| Crystal | Space group | Theory | Remark | me* [m0] |
|---|---|---|---|---|
| In2GaAlTe4 | I-42m | HISS | - | 0.47 |
| InSiS3 | P-31m, No. 162 | LDA | - | 0.18 |
| FeGeOSe | Pca21, No. 29 | HSE06 | not the ground state; doubtful | 1.79 |
| Pb3Zn2S5 | C2/m, No. 12 | r²SCAN+rVV10 | - | 0.21 |
| Sr3CaO12 | C2, No. 5 | r2SCAN | - | 1.40 |
| InAl3As4 | P1, No. 1 | HSE06 | doubtful | 0.31 |
| strontium hexafluorotitanate | Fm-3m, No. 225 | HSE06 | doubtful | 4.95 |
| Ga5PAs4 | Imm2 | r2SCAN | - | 0.07 |